Relaxed structures from a DFT study of Hf(NH)Br3 adsorbed on Hf/N-terminated HfN(100)

They can include metastable forms and reference structures, such as a clean host or a free molecule. Learned potentials proposed many of the starting structures, and made any amorphous part.

A slab (Br3HHf41N41), relaxed in rev-vdW-DF2 with the first 40 atoms held:
86
Lattice="10.1277 0 0 0 10.1277 0 0 0 25" pbc="T T F"
N 0.01 0 6
Hf 5.074 0 6
N 3.048 1.013 6
Hf 8.112 1.013 6
Hf 1.023 2.026 6
N 6.087 2.026 6
Hf 4.061 3.038 6
N 9.125 3.038 6
N 2.035 4.051 6
Hf 7.099 4.051 6
Hf 0.01 5.064 6
N 5.074 5.064 6
Hf 3.048 6.077 6
N 8.112 6.077 6
N 1.023 7.089 6
Hf 6.087 7.089 6
N 4.061 8.102 6
Hf 9.125 8.102 6
Hf 2.035 9.115 6
N 7.099 9.115 6
Hf 0.01 0 8.265
N 5.074 0 8.265
Hf 3.048 1.013 8.265
N 8.112 1.013 8.265
N 1.023 2.026 8.265
Hf 6.087 2.026 8.265
N 4.061 3.038 8.265
Hf 9.125 3.038 8.265
Hf 2.035 4.051 8.265
N 7.099 4.051 8.265
N 0.01 5.064 8.265
Hf 5.074 5.064 8.265
N 3.048 6.077 8.265
Hf 8.112 6.077 8.265
Hf 1.023 7.089 8.265
N 6.087 7.089 8.265
Hf 4.061 8.102 8.265
N 9.125 8.102 8.265
N 2.035 9.115 8.265
Hf 7.099 9.115 8.265
Hf 8.129 0.979 10.518
Hf 1.008 2.006 10.519
Hf 4.06 3.038 10.51
Hf 7.114 4.067 10.518
Hf 0.001 5.096 10.52
Hf 3.035 6.088 10.515
Hf 6.123 7.1 10.518
Hf 1.996 9.11 10.518
Hf 5.087 10.116 10.515
N 0.009 0.005 10.572
N 3.047 1.006 10.563
N 6.096 2.026 10.563
N 9.126 3.039 10.565
N 2.03 4.05 10.561
N 5.075 5.071 10.562
N 8.118 6.082 10.567
N 1.022 7.093 10.559
N 4.058 8.102 10.566
N 7.103 9.114 10.559
Hf 9.129 8.108 10.692
Hf 3.066 1.019 12.698
Hf 6.083 2.038 12.697
Hf 9.122 3.049 12.701
Hf 2.041 4.039 12.698
Hf 5.067 5.061 12.7
Hf 4.063 8.101 12.697
N 5.04 0.016 12.792
N 8.097 1.039 12.77
N 1.035 2.049 12.83
N 4.062 3.041 12.841
N 7.086 4.019 12.798
N 0.02 5.044 12.793
Hf 8.086 6.022 12.832
N 3.084 6.061 12.793
Hf 1.084 7.046 12.812
N 6.068 7.078 12.791
N 2.063 9.123 12.77
Hf 7.029 9.137 12.812
Hf 0.041 0.065 12.946
N 9.13 8.114 12.958
Hf 9.18 8.207 15.065
N 10.057 9.979 15.056
Br 7.966 5.77 15.594
Br 1.338 6.921 15.578
Br 6.773 9.253 15.578
H 0.251 0.538 15.742

A slab (Br3HHf41N41), relaxed in rev-vdW-DF2 with the first 40 atoms held:
86
Lattice="10.1277 0 0 0 10.1277 0 0 0 25" pbc="T T F"
N 0.01 0 6
Hf 5.074 0 6
N 3.048 1.013 6
Hf 8.112 1.013 6
Hf 1.023 2.026 6
N 6.087 2.026 6
Hf 4.061 3.038 6
N 9.125 3.038 6
N 2.035 4.051 6
Hf 7.099 4.051 6
Hf 0.01 5.064 6
N 5.074 5.064 6
Hf 3.048 6.077 6
N 8.112 6.077 6
N 1.023 7.089 6
Hf 6.087 7.089 6
N 4.061 8.102 6
Hf 9.125 8.102 6
Hf 2.035 9.115 6
N 7.099 9.115 6
Hf 0.01 0 8.265
N 5.074 0 8.265
Hf 3.048 1.013 8.265
N 8.112 1.013 8.265
N 1.023 2.026 8.265
Hf 6.087 2.026 8.265
N 4.061 3.038 8.265
Hf 9.125 3.038 8.265
Hf 2.035 4.051 8.265
N 7.099 4.051 8.265
N 0.01 5.064 8.265
Hf 5.074 5.064 8.265
N 3.048 6.077 8.265
Hf 8.112 6.077 8.265
Hf 1.023 7.089 8.265
N 6.087 7.089 8.265
Hf 4.061 8.102 8.265
N 9.125 8.102 8.265
N 2.035 9.115 8.265
Hf 7.099 9.115 8.265
Hf 5.071 0.027 10.522
Hf 8.102 1.018 10.521
Hf 1.06 2.042 10.532
Hf 7.068 4.046 10.533
Hf 0.022 5.045 10.524
Hf 3.056 6.042 10.497
Hf 6.08 7.065 10.53
Hf 9.114 8.092 10.512
Hf 2.046 9.136 10.507
N 0.006 0.003 10.555
N 3.054 1.012 10.557
N 6.093 2.024 10.561
Hf 4.07 3.019 10.629
N 9.131 3.032 10.573
N 2.043 4.053 10.609
N 5.065 5.057 10.61
N 8.111 6.06 10.568
N 1.029 7.092 10.553
N 4.061 8.098 10.557
N 7.093 9.112 10.554
Hf 9.149 3.032 12.715
Hf 8.102 6.071 12.713
N 2.999 6.201 12.653
Hf 1.001 7.102 12.684
Hf 4.065 8.105 12.689
Hf 7.112 9.094 12.697
Hf 0.002 10.117 12.695
Hf 3.014 0.96 12.807
N 8.155 0.994 12.788
N 1.012 2.027 12.802
Hf 6.152 1.99 12.81
N 7.117 4.061 12.803
N 0.021 5.064 12.848
N 9.12 8.093 12.844
N 2.02 9.08 12.771
N 5.09 10.086 12.789
N 4.106 2.922 12.886
Hf 2.099 4.092 12.891
Hf 5.004 5.055 12.892
N 6.068 7.075 12.854
N 3.52 4.684 14.644
Hf 4.117 2.857 15.231
H 3.263 5.459 15.264
Br 2.679 0.661 15.532
Br 6.585 1.978 15.54
Br 3.898 3.469 17.69
